DFT (PBE) predicts that the (10-10) surface plane of trigonal LuN3Sc2 (space group P-3m1, No. 164) (d_slab = 8.4 Å) has a vacuum work function of 3.7 eV.

rev-vdW-DF2 gives a 2D form of rhombohedral ClY (space group R-3m, No. 166) (thickness 1 layer) a vacuum work function of 5.0 eV.

r²SCAN+rVV10 gives a 2D form of 1T-CrTe2 (space group P-3m1, No. 164) (2 ML) a vacuum work function of 5.4 eV.

DFT (r2SCAN) predicts that the (100) surface of RhCo (space group Pmmn) (9.1 Å film) (remark: doubtful) has a vacuum work function of 4.5 eV.